Computed values

Q: What does PBEsol give for Hf2Ti2Ni4Si3Ge (Cm)?
A: The theoretical band gap is 0.68 eV.

Q: What does r2SCAN give for a silicon dopant on a boron site (site 2 of 4) in Ga3AlB4N8 (P3m1) (with 8.33% silicon) (remark: doubtful)?
A: The net spin moment of the cell is 0.108 μB and the largest spin moment on one atom is 0.007 μB.